Computed values

Calculations on tetragonal Ta5WMn4 (P4/mmm) with r2SCAN yield a G of 108 GPa, a modulus of elasticity of 284 GPa, a Poisson's ratio of 0.31, a density of 14.8 g/cm^3, a bulk modulus under hydrostatic loading of 253 GPa and a universal elastic anisotropy (A_U) of 0.26. With r2SCAN, we obtain for tetragonal Ca3Au2 (P4/mbm) a G of 17.7 GPa, a modulus of elasticity of 47.1 GPa, a Poisson's ratio of 0.33, a density of 6.33 g/cm^3, a bulk modulus under hydrostatic loading of 45.8 GPa and a universal elastic anisotropy (A_U) of 0.26. Calculations on monoclinic Ca2PtIrO6 (C2/m) with r2SCAN yield a G of 73.8 GPa, a modulus of elasticity of 194 GPa, a Poisson's ratio of 0.32, a density of 8.23 g/cm^3, a bulk modulus under hydrostatic loading of 173 GPa and a universal elastic anisotropy (A_U) of 0.88. Calculations on Y4MgS7 (Cm) with r2SCAN yield a G of 38.6 GPa, a modulus of elasticity of 99.2 GPa, a Poisson's ratio of 0.29, a density of 3.78 g/cm^3, a bulk modulus under hydrostatic loading of 76.8 GPa and a universal elastic anisotropy (A_U) of 0.35.